clean, flat (11-20) facet of Fe2P-structured Pd2Si with Pd termination, terminated with the top layer 0.69 Å above the next ((Si)) layer, (1×1) surface cell by r2SCAN (remark: not checked against measurements) -> fraction of electrons reflected into another band 0.24
*MoO(OH)Cl2 → *MoO2Cl2 + *H over Mo(321) by r2SCAN+rVV10//rev-vdW-DF2 (remark: this method puts whole depositions too far uphill) -> reaction energy (each species adsorbed separately) -0.88 eV
In-Ga-Zn oxide (amorphous, 2:1:2 metal atomic ratio), In atom (bonded to 4 O; to 5 O without the defect; 3.64 Å from the defect) at interstitial H (charge -1; as H on metal; nearest metals In at 1.8 Å, Zn at 1.8 Å, In at 3.0 Å, Zn at 3.1 Å and Zn at 3.2 Å) by r2SCAN (remark: not checked against measurements; a learned potential made the glass; usually not the lowest form at this charge; without the cell's charged background, about 0.2 eV higher per unit of positive charge; with the core hole its sign may differ) -> initial-state In 1s binding-energy shift (relative to its element's mean in the defect-free film) -0.01 eV, initial-state In 1s binding-energy shift (relative to the same atom without the defect) -0.28 eV
aqueous cleavage of the Si-N bond of Si(SiH3)(NH2)2-NHSiH3 (a cluster model of silicon-rich nitride) by H3PO4, 3 extra explicit H2O, [etchant] = 1 M, associative pathway by PBE0-D3(BJ)/SMD//B3LYP-D4 (remark: this method missed its lab check; the change with temperature is unreliable; probably overstates the barrier, as another protonated group would leave first; ωB97M-V's Si-N barriers are far below those from measured etch rates) -> log10 of the Eyring rate per bond in s⁻¹ (80 °C, 1 mol/L of etchant) 4.0, log10 of the Eyring rate per bond in s⁻¹ (160 °C, 1 mol/L of etchant) 5.3
Ir_W in a-WN, site-averaged by r2SCAN (remark: not checked against measurements; a learned potential made the glass; sites were chosen for an easy hop of the host's atom) -> barrier to hop into a neighbouring W vacancy 0.99 eV
CaF2-type cobalt disilicide, Mn_Co center by PBEsol (remark: not checked against measurements) -> isotropic principal value of the elastic dipole (positive if it expands the crystal) 3.9 eV
gaseous MoF2(OH)⁻, triplet, anion of: difluoro(hydroxo)molybdenum by ωB97X-D3(BJ) (remark: a ground state's spin is unsure) -> zero-point energy 0.444 eV, lowest harmonic wavenumber 146 cm-1, highest harmonic wavenumber 3710 cm-1
SiCl3N(CH3)2 adspecies on the Si termination of tetragonal MoSi2(112) by rev-vdW-DF2 (remark: this method missed its lab check) -> adsorption energy (negative if bound) -0.96 eV, formation energy (against CH4(g), NH3(g), SiH4(g), HCl(g) and H2(g)) -2.05 eV
bare α-quartz SiO2(0001), closed by siloxane bridges, recoil ejection of Si from the surface, 26.31 eV Si recoil perpendicular to and away from the surface, site 0.63 Å below the outermost atom, 4 Si–O surface bonds, cell area 1.44 nm², 0 K, one run by r2SCAN molecular dynamics -> gain in potential energy (at 4.09 fs) 2.95 eV, gain in potential energy (at 8.5 fs) 5.46 eV, gain in potential energy (at 12.36 fs) 7.53 eV, gain in potential energy (at 17.46 fs) 11.51 eV, gain in potential energy (at 23.36 fs) 14.53 eV, gain in potential energy (at 29.18 fs) 17.00 eV
polar orthorhombic (Pca21) Hf0.5Zr0.5O2 with Gd on 6.25% of the cation sites and F on 3.12% of the anion sites, stress-free, one quasi-random Hf15Zr15Gd2O62F2 cell, uniform polarization reversal through the tetragonal structure by r2SCAN+rVV10 (remark: not checked against measurements) -> switching barrier 59.6 meV per formula unit, energy of the reversed state relative to the start, with the dopants left in place 14.0 meV per formula unit, spontaneous polarization (half the charge switched along c) 50.2 μC/cm²
AlN, layered hexagonal, buckling suppressed by constraint, cation-site dopants Ca (8.33%) and Si (8.33%), 0% biaxial strain relative to the wurtzite phase's (0001) plane, one Al40Ca4Si4N48 SQS cell by LDA (remark: the same calculation in HSE06 missed its lab check) -> calculated band gap (counting any defect levels) 3.14 eV
Heusler Rh2CuSn (space group Fm-3m), averaged over orientations, single crystal with fully diffuse surfaces by RPBE + a Boltzmann size-effect model (remark: not checked against measurements; its bulk resistivity comes from a calculation that missed its lab check) -> thin-film resistivity at 295 K (5 nm thick) 18.5 μΩ cm, thin-film resistivity at 295 K (10 nm thick) 12.6 μΩ cm, thin-film resistivity at 295 K (20 nm thick) 9.16 μΩ cm, thin-film resistivity at 295 K (50 nm thick) 6.90 μΩ cm
a-Al2O3 with an OH site density of 7.2 sites/nm², MoO2Cl2 adsorbed on a full inhibitor layer of chlorotrimethylsilane (bound by SiMe3Cl + H* → SiC3H9* + HCl; 2.7 per nm²), 1.11 nm² of surface per supercell by transition-state theory on HSE06-D3(BJ)//r2SCAN+rVV10 (remark: not checked against measurements; one patch of a glass that a learned potential made; the slab has a lower form; with estimated vibrations) -> log10 of the rate constant of molecular desorption in s⁻¹ (250 °C) 11.3, log10 of the rate constant of molecular desorption in s⁻¹ (400 °C) 12.9
pristine m-HfO2(-111) surface, band of the Si-O stretch of O bonded to two Hf and Si (mixed with the skeletal bend at Si bonded to three C and O; one mode per cell) at the reacting site after the step SiMe3(NMe2) → SiMe3* + NMe2*, computational cell 1.3 nm² in area by r2SCAN+rVV10 (remark: such values missed their lab check in r2SCAN+rVV10; the product may have lower forms) -> harmonic wavenumber 899 cm-1, harmonic wavenumber with D in place of H 882 cm-1
conversion of H2O and S(GeH3)(GeH2OH) to GeH2(OH)2 and SH(GeH3) in an aqueous medium, un-ionized molecules at 1 M in pure water, without explicit solvation by DLPNO-CCSD(T)/CBS//B3LYP-D4 plus ωB97M-V/SMD solvation (remark: checked against only a few measurements) -> Gibbs energy of reaction at 25 °C 10.9 kJ/mol
perovskite SrTiO3 with 1 Sr replaced by La and 1 Ti by Al in a supercell of 4 formula units, lowest-energy configuration sampled, (001) thin film at -1% biaxial epitaxial strain, space group P2, a ≤ b in pseudocubic notation, monodomain at 0 K and constant strain by r2SCAN+rVV10 with PBEsol's Born charges and ε∞ (remark: this method missed its lab check; for one orientation of the dopants; omits the quantum motion that keeps real SrTiO3 non-polar) -> mean static permittivity 89.0, static permittivity normal to the film 68.6, static permittivity along a 70.6, static permittivity along b 128, static permittivity along c 68.6
PtOBr⁺ formation from gaseous PtOBr2⁺ by neutral loss of Br by ωB97M-V//ωB97X-D3(BJ) (remark: not checked against measurements) -> dissociation energy at 0 K 2.22 eV
O on S's site beside a vacancy of S across the layer in free-standing monolayer 2H-MoS2 by rev-vdW-DF2 (remark: a lower bound, as the guest's own compounds aren't counted; not checked against measurements) -> formation energy when neutral (Mo-rich, with O from O2 gas) -1.30 eV, formation energy when neutral (S-rich, with O from O2 gas) 1.37 eV
Ni2Si (space group Pnma), r2SCAN structure, axes b < a < c by r2SCAN -> ballistic conductance per area (across the (111) plane) 0.664 ×10¹⁵ S/m²
h-Al2Ti, at the r2SCAN equilibrium geometry, lattice constants ordered a < c < b by HSE06 + Boltzmann transport with a constant mean free path (remark: not checked against measurements) -> transverse orbital magnetoresistance Δρ/ρ (averaged over three axes, with field times mean free path at 100 T nm) 2.3 %, transverse orbital magnetoresistance Δρ/ρ (averaged over three axes, with field times mean free path at 1000 T nm) 48 %, longitudinal orbital magnetoresistance Δρ/ρ (averaged over three axes, with field times mean free path at 100 T nm) 1.1 %, longitudinal orbital magnetoresistance Δρ/ρ (averaged over three axes, with field times mean free path at 1000 T nm) 16 %
Pca2_1 ZrO2:(La,Al) with 3.12% La and 3.12% Al on the cation sublattice and 1.56% charge-compensating V_O on the O sublattice, unstressed, disorder represented by a single Zr30LaAlO63 quasirandom cell by LDA -> mean static permittivity (at fixed strain) 24.8, static permittivity along the long axis a (at fixed strain) 21.9, static permittivity along b (at fixed strain) 25.8, static permittivity along the polar axis c (at fixed strain) 26.7
loss of one Cl atom from adsorbed SiClI to the surface, forming SiI* and Cl*, on Si-terminated NbSi2(10-12) by harmonic transition-state theory on rev-vdW-DF2 (remark: this method missed its lab check on barriers; a pose with a barely broken bond is lower) -> log10 of the backward rate constant in s⁻¹ (300 °C, per site at unit coverages) 2.5
oxygen adatom on a free-standing trigonal-prismatic (2H) WTe2 monolayer by rev-vdW-DF2 -> most stable charge with Fermi level in mid gap 0.00 e
SiHF* → SiH* + F* on Si-terminated C54-TiSi2(111) (17.6 preadsorbed Si/nm²), slab area 1.36 × 10⁻¹⁴ cm² per cell by rev-vdW-DF2 (remark: not checked against measurements; the surface itself rearranges; the layer rearranges into a lower form than its reference; an adsorbed state may be short-lived; the layer has a lower arrangement that the search missed; the search may have missed a lower arrangement of the layer) -> reaction energy (each species adsorbed separately) 0.16 eV